Simulation summary

Hf3ZrO8 (space group Amm2), -0.8% biaxial strain in the (100) plane by r²SCAN → lattice constant a 3.596 Å, lattice constant b 7.082 Å, lattice constant c 10.29 Å, density 9.565 g/cm³, mean distance to the nearest neighbour 2.055 Å, shortest distance from Hf to its first shell of neighbours 2.047 Å
Co3Au3Sn2 (space group P-6m2) by PW91 → density of states within about 0.2 eV of the Fermi level 1.039 states/eV per atom, spin polarisation near the Fermi level -57.74 %, largest spin moment on one atom 1.145 μB
14H-carborundum, +1.6% biaxial strain in the (0001) plane by GGA-PBEsol → strain normal to the (0001) plane -0.345 %
CuScHfTiO6 (space group R3) by SevenNet-l3i5 (machine-learned potential) → bulk modulus 139 GPa
SrNiMnAs2 (space group I-4m2) by optB88-vdW → density of states within about 0.2 eV of the Fermi level 0.571 states/eV per atom, spin polarisation near the Fermi level 56.08 %, largest spin moment on one atom 3.036 μB
BaSrZrTiO6 (space group F-43m), +2% biaxial strain in the (001) plane by r²SCAN → calculated smallest direct gap 2.703 eV
Ti4CrN5 (space group R-3m) by GGA-PBE → lattice constant a 3.003 Å, lattice constant c 36.20 Å, density 5.522 g/cm³, mean distance to the nearest neighbour 2.107 Å, shortest distance from Ti to its first shell of neighbours 2.118 Å, longest distance from Ti to its first shell of neighbours 2.129 Å
CoNiAl2 (space group P4/mmm), -3.6% biaxial strain in the (110) plane by EAM (force field) → volume 14.3 Å³/atom
cotunnite-type lead difluoride by HSE → calculated smallest direct gap 5.859 eV; vs expt.: PbF2 (CaF2 type, Fm-3m): band gap = 5.0 eV (approximate)
Al2MnNi (space group P4/mmm) by GGA-PBE → density of states within about 0.2 eV of the Fermi level 0.462 states/eV per atom, mean Fermi velocity 4.141 10⁵ m/s, spin polarisation near the Fermi level -21.84 %, largest spin moment on one atom 2.195 μB
MgSiO3 (space group C2/m), +3% biaxial strain in the (100) plane by DFT-LDA → mean in-plane stress, positive in tension 9.951 GPa
In6PAs3Sb2 (space group P3m1), -3.6% biaxial strain in the (0001) plane by PET-MAD-S 1.6 (machine-learned potential) → energy relative to the unstrained cell 25.58 meV/atom, mean in-plane stress, positive in tension -3.963 GPa
Ti2Nb2VN5 (space group I4mm), +2% biaxial strain in the (100) plane by SCAN → density of states within about 0.2 eV of the Fermi level 0.499 states/eV per atom
Pb3HfZr2O9 (space group P3m1), -1.5% biaxial strain in the (0001) plane by GGA-PBEsol → calculated smallest direct gap 2.982 eV
MgPb3ZnTe5 (space group Cm) by GGA-PBEsol → volume 31.2 Å³/atom
Cr5CuGe3 (space group P6_3/mcm) by GGA-PBE → volume 13.2 Å³/atom